Simulation summary

| crystal | system | theory | remark | stable charge from the valence band maximum to the conduction band minimum of Si₀.₅Ge₀.₅ [e] |
|---|---|---|---|---|
| O_i near the SiO₂/Si₀.₅Ge₀.₅(001) interface, Si₀.₅Ge₀.₅ strained to Si | depth 0.8 Å in Si₀.₅Ge₀.₅ (interface 2), 2-fold Si coordination for q = 0, 2-fold for q = -2 | TASK | one site in one model; shallow levels aren't counted; the defect moves or rebonds away from this site | 0.00 |
| extra oxygen atom in an interstitial position near the boundary between HfO₂/SiO₂ and the (001) face of Si₀.₅Ge₀.₅ strained to match silicon | 0.1 Å from the upper (001) face of Si₀.₅Ge₀.₅, interface 1, into amorphous SiO₂, bonded to 2 Si (charge 0) or 2 Si (charge -2) | TASK | one site in one model; shallow levels aren't counted; the defect moves or rebonds away from this site | 0.00 |
| Si vacancy with added 4 H near the interface of pseudomorphic Si0.5Ge0.5 on Si(001) | Si side of interface 1, d = 3.4 Å | r2SCAN | one site in one model; shallow levels aren't counted | 0.00 |